Simulation summary

CaSn2S3 (I4/mmm); PET-OMAD-S (machine-learned potential); K0 58 GPa
Cs2Li2PtO4 (C2/m); GGA-PBEsol; average electron effective mass 1.69 m_0